crystal, system, functional, remark, result
interstitially incorporated H close to where an amorphous HfO2 film meets a single layer of MoS2, "interface 2, 0.4 Å deep in monolayer MoS2, binds 1 O when in charge state +1 and 1 Hf when in charge state -1", HSE06+D3(BJ), one site in one model; a metastable level; this method missed its lab check; includes rebonding, vertical trap level above EV of monolayer MoS2 for charge 0 to -1 2.12 eV; E_relax after vertical transition (0 → -1) 0.36 eV; vertical trap level above EV of monolayer MoS2 for charge -1 to 0 0.46 eV; E_relax after vertical transition (-1 → 0) 1.30 eV; ΔQ between the relaxed geometries of charge states 0 and -1 6.2 amu^½ Å
interstitially incorporated H close to where an amorphous Al2O3 film meets a single layer of MoS2, "interface 2, 0.1 Å deep in monolayer MoS2, binds 1 O when in charge state +1 and 1 Al when in charge state -1", HSE06+D3(BJ), one site in one model; one charge is only metastable; includes a wider rearrangement of the stack; not converged with the cell's size; its depth differs with its charge; this method missed its lab check; includes rebonding, vertical trap level above EV of monolayer MoS2 for charge 0 to +1 1.15 eV; E_relax after vertical transition (0 → +1) 3.14 eV; ΔQ between the relaxed geometries of charge states +1 and 0 11.3 amu^½ Å